Simulation summary

* SiO2 on Si(001) (model 2), Si dangling bond (backed by three Si, a model of the Pb1 centre) near the interface, 1.1 Å into the Si from interface 2, total charge 0, reaction: Si• + H2O → Si-OH + H: HSE06 + transition-state theory with a kT/h prefactor (remark: one path at one site in one model; the released atom ends up bonded, not free; not checked against measurements) log10 of the ZPE-corrected forward rate constant in s⁻¹ at 125 °C 4.3, log10 of the ZPE-corrected forward rate constant in s⁻¹ at 400 °C 8.0, log10 of the backward rate constant in s⁻¹, including ZPE correction, at 125 °C 4.7, log10 of the backward rate constant in s⁻¹, including ZPE correction, at 400 °C 8.3